First-principles data

According to r2SCAN+rVV10, CsBaI3 in Cmcm has a volume of 50.6 Å³ per atom.
At the an optimally tuned hybrid (PBE-based) level, rhombohedral HgCd<sub>2</sub>O<sub>3</sub> in No. 166 shows a tuned share of exact exchange at short range of 18.8 % and a spread of the Wannier function that it's tuned on of 1.17 Å².
At the DFT-PBEsol level, orthorhombic Ir<sub>2</sub>Si in No. 62 shows a shear modulus of 121 GPa and a Young's modulus of 321 GPa.
According to r2SCAN+rVV10, orthorhombic La<sub>3</sub>Pt<sub>2</sub>Cu in No. 63 has a formation energy of -0.88 eV per atom.
At the r2SCAN+rVV10 level, trigonal GeSb<sub>4</sub>Te<sub>4</sub> in No. 164 shows a net magnetic moment of 0.00 μB per atom.
According to r2SCAN, against HSE06's band edges, an interstitial zinc atom (Zn<sub>i</sub>) in orthorhombic AgPS in No. 62 has a defect's donor level, below the conduction-band bottom of 0.42 eV and a defect's deepest level, from the nearer band edge of 0.42 eV.
According to DFT (r2SCAN), an interstitial bromine atom (Br<sub>i</sub>) in rhombohedral ordered Mg<sub>0.5</sub>Cd<sub>0.5</sub>O in No. 166 (remark: with one O atom pushed out of its site, with the framework broken) has a binding energy of one added Br atom of -6.77 eV.
According to r2SCAN+rVV10, orthorhombic In(SH)S in No. 31 has a volume of 21.2 Å³ per atom.
At the r2SCAN+rVV10 level, rhombohedral PbSn(BO<sub>3</sub>)<sub>2</sub> in No. 148 shows a formation energy of -2.19 eV per atom.
At the DFT-PBEsol level, tetragonal LiCu<sub>3</sub> in No. 139 shows a shear modulus of 45 GPa and a Young's modulus of 118 GPa.
According to DFT (r2SCAN), hexagonal Lu<sub>3</sub>In (0001) in No. 194 has a work function of 3.71 eV.
At the BEEF-vdW, on RPBE's structures level, orthorhombic ZrTi<sub>2</sub>Co (021) in No. 63 (slab: large) shows an adsorption energy of C by BEEF-vdW of -0.04 eV, an adsorption energy of O by BEEF-vdW of -3.18 eV and an adsorption energy of C less that of O by BEEF-vdW of 3.145 eV.
According to hybrid DFT (HSE06), tetragonal barium tritelluride (BaTe<sub>3</sub>) in No. 113 has a calculated least direct gap of 1.60 eV.
At the DFT-PBEsol level, tetragonal TbZrSb in No. 139 (remark: 4f levels left out) shows a calculated band gap of 0.00 eV.
According to r2SCAN+rVV10, tetragonal Tl<sub>9</sub>SbTe<sub>6</sub> (100) in No. 79 (remark: perhaps lowered by a distortion) has a surface energy of 0.35 J/m².
At the DFT (r2SCAN) level, orthorhombic Ce<sub>2</sub>NiN<sub>3</sub> in No. 71 shows a calculated band gap of 0.00 eV.